Simulation summary

We ran r2SCAN on LaBiGeO5 (No. 61) and found that its 6p orbital population per Bi atom (occupied states) is 1.4, its mean energy of the filled bismuth 6p states measured from the valence band edge is -2.95 eV, its 4s orbital population per Ge atom (occupied states) is 0.5, its mean energy of the filled germanium 4s states measured from the valence band edge is -6.30 eV, its 4p orbital population per Ge atom (occupied states) is 1.0 and its mean energy of the filled germanium 4p states measured from the valence band edge is -3.45 eV.
We ran r2SCAN+rVV10 on Ca4As3 (Pbam) and found that its 4s orbital population per As atom (occupied states) is 1.8, its mean energy of the filled arsenic 4s states measured from the valence band edge is -9.67 eV, its 4p orbital population per As atom (occupied states) is 4.8 and its mean energy of the filled arsenic 4p states measured from the valence band edge is -1.66 eV.